DFT results

Formula	Symmetry	Theory	Result
In5Pd6Y	Cmmm	r²SCAN	plasma frequency 5.07 eV; RMS Fermi velocity 7.43 ×10⁵ m/s; product of electrical resistivity ρ and carrier mean free path λ 14.7 ×10⁻¹⁶ Ω m²; smallest intraband plasma frequency 4.45 eV; ω_p,max 5.89 eV; resistivity–mean free path product along the best axis 11.6 ×10⁻¹⁶ Ω m²
Y2Ni2Au	Cmmm	r²SCAN	DOS at E_F 0.72 per eV per atom
Ba6IrO2	C2/c	r2SCAN+rVV10	elastic constant C11 14.4 GPa; elastic constant C12 5.6 GPa; elastic constant C13 5.6 GPa; elastic constant C22 23.7 GPa; elastic constant C23 10.1 GPa; elastic constant C33 21.2 GPa
BOS	P1	r2SCAN+rVV10	formation energy relative to the convex hull 87 meV/atom; cohesive energy (E_coh) 5.57 eV/atom; volumetric mass density 2.22 g cm⁻³
La5ScY2	Pbam	r²SCAN	total magnetic moment per atom 0.0 μB/atom
Ag6Ca5Sc	Cmmm	r²SCAN	width of the hyperbolic frequency range 0.00 eV; absorptive part ε_2 of the interband dielectric function averaged from 800 to 2500 nm 17
LaNp3O12Tl4	Im-3m	r²SCAN	total magnetic moment per atom 0.0 μB/atom
Ba3Bi2CaO9	Immm	r²SCAN	ΔH_f -2.2 eV/atom
C2H8CdCl2N4S2	Pmn21	r2SCAN+rVV10	m_e* along a 0.78 m0; electron effective mass along [010] 0.92 m0; electron effective mass along c 3.0 m0
Co5Ni3	I-4m2	r²SCAN	ΔH_f 0.0 eV/atom
Co5Fe6Ir	Immm	r²SCAN	saturation magnetization 2.33 T; spin polarisation P(E_F) -34 %
filled skutterudite EuRu4Sb12	-	r²SCAN	DOS at E_F 0.57 per eV per atom